First-principles data

r2SCAN run on YAuTe2 [P3m1] finished: cell volume per atom = 30.9 Å³ per atom
r2SCAN run on LaO [P4/nmm] finished: cell volume per atom = 17.7 Å³ per atom
r2SCAN run on Cu3As (0001) [P63/mmc] finished: E_vac − E_F = 4.62 eV
r2SCAN+rVV10 run on Th3Ni3As4 [I-43d] finished: density = 10.14 g/cm3, formation energy with respect to competing phases = -53 meV/atom, cohesive energy per atom = 5.79 eV/atom
r2SCAN+rVV10 run on BaRu2Sb2 [P4/nmm] finished: cell volume per atom = 22.7 Å³ per atom
r2SCAN run on Zn2O(CN2) [P-4m2] finished: magnetic moment = 0.00 μ_B/atom
r2SCAN run on K4Li2Ba3Mg3H18 [P-3m1] finished: shear modulus μ = 18 GPa, modulus of elasticity in tension = 44 GPa
HSE06 run on Ba7Cu8PtSi16O48 [P1] (remark: the magnetic order is undecided) finished: maximum local moment m_max = 0.75 μ_B, saturation magnetic polarisation J_s = 0.02 T, energy by which FM order is favored over the best competing order = -3 meV per magnetic atom
r2SCAN run on Ti7InAl2B8Sb [P3m1] finished: Wulff-averaged surface energy = 0.39 J/m², dominant facet family's share of the equilibrium crystal shape (ECS) area = 89 %, elongation of the equilibrium crystal shape = 1
PBEsol run on Mn4ScN5 [Immm] finished: cell volume per atom = 9.0 Å³ per atom
r2SCAN+rVV10 run on ordered Sn0.1Si0.9 [P21] finished: magnetic moment = 0.00 μ_B/atom
the study of a defect (r2SCAN, against HSE06's band edges, with one trapped carrier's self-interaction removed) run on BeInAl2AsSe4 [P1], N substituting for Se finished: defect formation energy (DFE) with E_F at the center of the band gap, under defect-favoring growth conditions = 1.91 eV
r2SCAN run on MgRh2Ga [Fm-3m] finished: formation energy from the elements = -0.73 eV/atom
r2SCAN run on Nb6PdAu [Pm-3] finished: density = 10.19 g/cm3, formation energy with respect to competing phases = 18 meV/atom, cohesive energy per atom = 5.91 eV/atom, N(E_F) = 1.40 per eV per atom
RPBE against the same mixture relaxed again run on Lu2Hf3 [Cmcm], compare: mixture finished: RPBE reaction energy for formation from the competing phases = 33 meV/atom
HSE06 run on BeAl2SiN4 [Pna21] finished: calculated minimum direct energy gap = 6.19 eV
r2SCAN+rVV10 run on Tl6W2TeO18 [P321] finished: formation energy from the elements = -1.33 eV/atom
HSE06 run on Mn3(BO3)2 [Pnnm] finished: magnetic moment = 0.00 μ_B/atom
r2SCAN+rVV10 run on HfInB [C2/m] finished: formation energy from the elements = -0.61 eV/atom
r2SCAN+rVV10 run on In3TiSe3S2 [Pm] (remark: the magnetic order is undecided) finished: maximum local moment m_max = 0.72 μ_B, saturation magnetic polarisation J_s = 0.04 T, magnitude of the spin polarisation of the Fermi-level density of states = 62 %
r2SCAN run on Rh2(TeO3)3 [Pnma] finished: density = 6.56 g/cm3, formation energy with respect to competing phases = 32 meV/atom, cohesive energy per atom = 4.06 eV/atom
the study of adsorption in BEEF-vdW (on RPBE's structures) run on Ti2ZnSb3 [P-4m2], (001) surface, slab: large finished: BEEF-vdW ensemble uncertainty in the H adsorption energy = 0.20 eV, Bayesian error estimate for the CH3 adsorption energy (BEEF-vdW) = 0.13 eV, BEEF-vdW ensemble uncertainty in the adsorption energy difference between H and CH3 = 0.12 eV
HSE06 run on Ba5Bi7O18 [P1] finished: calculated E_g = 0.49 eV
r2SCAN run on Sr3LaAlNb4SiO14 [P21] finished: clamped-ion permittivity ε_∞ computed with the r2SCAN functional = 5.81
DD-r2SCANH with spin-orbit coupling run on Ag2BeSiSe2S2 [Pc] finished: calculated E_g = 3.36 eV
RPBE against the same mixture relaxed again run on Nd3Ru4Ge13 [Pm-3n], compare: mixture finished: RPBE reaction energy for formation from the competing phases = 46 meV/atom
r2SCAN+rVV10 run on Zn5Sn2Si3N10 [I-4] finished: cell volume per atom = 11.4 Å³ per atom
r2SCAN run on Ca4Bi6O13 (010) [Amm2] finished: ionization energy = 4.94 eV
r2SCAN run on orthorhombic GeS (001) [Pnma] finished: specific surface energy = 0.20 J/m²
r2SCAN run on Mn3Fe2 [R-3m] finished: bulk modulus B = 100 GPa
r2SCAN run on GdH9C6O9 [P21] (remark: the magnetic order is undecided) finished: magnetic moment = 0.28 μ_B/atom
r2SCAN+rVV10 run on Ba2AlSbTe2 [Pnma], (101) surface finished: specific surface energy = 0.49 J/m²